Calculated properties

rev-vdW-DF2//r2SCAN+rVV10 run on α-cristobalite SiO2(101) with a single-silanol density of 4.9 nm⁻², reaction O-AlEt2* + H2O2 → O-AlEt(OOH)* + C2H6 (co-reactant's ligand exchange; following O-H* + AlEt3 → O-AlEt2* + C2H6; the grafted Al is bonded to one O and one OH of the surface), A_cell = 1.63 nm² (remark: r2SCAN+rVV10 missed its lab check on barriers) finished: transition-state energy above the adsorbed reactants = 0.65 eV, TS energy relative to isolated reactants = -0.21 eV, reverse activation barrier Ea,r with respect to the adsorbed products = 1.11 eV